Calculations on the (010) facet of Sc$_3$InAlN$_5$ [Imm2] (6.7 Å thin film) with GGA-PBEsol yield an ionization energy of 4.03 eV. Calculations on the (11$\bar{2}$0) facet of ScCuS$_2$ [P3m1] (3.8 Å thin film) with GGA-PBE yield an ionization energy of 5.33 eV.